First-principles data

| Compound | System | Theory | Remark | Result |
|---|---|---|---|---|
| otherwise clean silicon (001)-(2×1) surface | reaction SiH2Cl* → SiH2* + Cl* (decomposition of an adsorbed fragment; the group's Cl moves to a surface Si atom that is three or more bonds from its site, and its Si atom bonds to a surface Si atom that is two bonds from its site) at the two atoms of one dimer (Si-SiH2Cl and Si-Cl), lateral cell area of 2.36 nm² | transition-state theory on RPBE//r²SCAN+rVV10 | r2SCAN+rVV10 missed its lab check on barriers; a state with two lone dangling bonds may have a lower, spin-polarized form | log10 of the rate constant of crossing the barrier in s⁻¹ (400 °C) 5.6; log10 of the rate constant of crossing the barrier in s⁻¹ (600 °C) 7.1; log10 of the rate constant of crossing the barrier in s⁻¹ (800 °C) 8.0; log10 of the rate constant of crossing the barrier in s⁻¹ (1000 °C) 8.6 |
| hydroxylated α-cristobalite SiO₂(101) with 4.9 single silanols per nm² | reaction O-SiMe2(NMe2)* + N2O → O-SiMe(NMe2)(OMe)* + N2 (oxidant's insertion; following O-H* + SiMe2(NMe2)2 → O-SiMe2(NMe2)* + HNMe2; the grafted Si is bonded to one O of the surface), lateral cell area of 1.63 nm² | transition-state theory on ωB97M-V//r²SCAN+rVV10 | not checked against measurements | log10 of the rate constant of crossing the barrier in s⁻¹ (from the adsorbed state, 300 °C) -11.7; log10 of the rate constant of crossing the barrier in s⁻¹ (from the adsorbed state, 400 °C) -8.2 |